First-principles data

Crystal & Symmetry & Functional & Energy of formation [eV per atom] \\
\hline
Ni$_{2}$TaAl & Fm$\bar{3}$m & B3LYP & -0.52 \\